Calculated properties

Ga5AlN6 in Cmmm, +2% biaxial strain in the (001) plane
functional: PBEsol
energy relative to the unstrained cell: 7.997 meV/atom
mean in-plane stress, positive in tension: 6.635 GPa

orthorhombic tungsten titanium carbide (W4TiC5) in Amm2, #38
functional: r2SCAN
electron-phonon coupling constant λ: 0.893
electrons' mean free path at 300 K: 2.442 nm

tetragonal ordered Hg0.75Zn0.25Se in I-42m, #121
functional: PET-MAD-S 1.6 (machine-learned potential)
remark: without LO-TO splitting
highest zone-center phonon frequency: 198 cm⁻¹

orthorhombic iron cobalt boride (Fe3CoB2) in Fmm2, #42
functional: WC
remark: doubtful: it includes the strain energy of another functional's geometry
formation energy: -0.3 eV per atom